DFT results

LAK gives CaZn2 intermetallic (No. 194) (r²SCAN geometry) a Sharvin conductance per unit area through the (0001) plane of 0.463 ×10¹⁵ S/m², a Sharvin conductance per unit area through the (10-10) plane of 0.455 ×10¹⁵ S/m², a Sharvin conductance per unit area through the (11-20) plane of 0.481 ×10¹⁵ S/m² and a Sharvin conductance per unit area through the (10-11) plane of 0.495 ×10¹⁵ S/m².

LAK predicts that orthorhombic SrNbO3 (r2SCAN-relaxed structure, a < c < b) has a Sharvin conductance per unit area through the (001) plane of 0.513 ×10¹⁵ S/m², a Sharvin conductance per unit area through the (100) plane of 0.519 ×10¹⁵ S/m², a Sharvin conductance per unit area through the (010) plane of 0.445 ×10¹⁵ S/m², a Sharvin conductance per unit area through the (110) plane of 0.533 ×10¹⁵ S/m², a Sharvin conductance per unit area through the (101) plane of 0.452 ×10¹⁵ S/m² and a Sharvin conductance per unit area through the (011) plane of 0.530 ×10¹⁵ S/m².

r2SCAN with spin–orbit coupling predicts that D022 HfGa3 (No. 139) (remark: not checked against measurements) has a Sharvin conductance per unit area through the (001) plane of 0.462 ×10¹⁵ S/m², a Sharvin conductance per unit area through the (100) plane of 0.522 ×10¹⁵ S/m², a Sharvin conductance per unit area through the (110) plane of 0.476 ×10¹⁵ S/m², a Sharvin conductance per unit area through the (101) plane of 0.521 ×10¹⁵ S/m², a Sharvin conductance per unit area through the (111) plane of 0.480 ×10¹⁵ S/m² and an orientation-averaged ballistic conductance per unit area of 0.495 ×10¹⁵ S/m².

HSE06 predicts that NaAuIn2 intermetallic (No. 63) (r2SCAN-relaxed structure, a < c < b) has a Sharvin conductance per unit area through the (111) plane of 0.430 ×10¹⁵ S/m².

LAK gives the hafnium phosphide Hf3P2 (No. 62) (r²SCAN geometry, b < c < a setting) a Sharvin conductance per unit area through the (111) plane of 0.259 ×10¹⁵ S/m².

LAK gives Ca5Hg3 intermetallic (No. 140) (r²SCAN geometry) a Sharvin conductance per unit area through the (001) plane of 0.383 ×10¹⁵ S/m², a Sharvin conductance per unit area through the (100) plane of 0.318 ×10¹⁵ S/m², a Sharvin conductance per unit area through the (110) plane of 0.338 ×10¹⁵ S/m², a Sharvin conductance per unit area through the (101) plane of 0.348 ×10¹⁵ S/m² and a Sharvin conductance per unit area through the (111) plane of 0.350 ×10¹⁵ S/m².

HSE06 predicts that BaPtSn3 intermetallic (No. 107) (r²SCAN geometry) has a Sharvin conductance per unit area through the (001) plane of 0.285 ×10¹⁵ S/m², a Sharvin conductance per unit area through the (100) plane of 0.372 ×10¹⁵ S/m², a Sharvin conductance per unit area through the (110) plane of 0.370 ×10¹⁵ S/m², a Sharvin conductance per unit area through the (101) plane of 0.368 ×10¹⁵ S/m² and a Sharvin conductance per unit area through the (111) plane of 0.368 ×10¹⁵ S/m².

r²SCAN gives Lu3Os (Pnma) (r2SCAN structure, axes c < a < b) a Sharvin conductance per unit area through the (001) plane of 0.222 ×10¹⁵ S/m², a Sharvin conductance per unit area through the (100) plane of 0.205 ×10¹⁵ S/m², a Sharvin conductance per unit area through the (010) plane of 0.250 ×10¹⁵ S/m², a Sharvin conductance per unit area through the (110) plane of 0.222 ×10¹⁵ S/m², a Sharvin conductance per unit area through the (101) plane of 0.218 ×10¹⁵ S/m² and a Sharvin conductance per unit area through the (011) plane of 0.225 ×10¹⁵ S/m².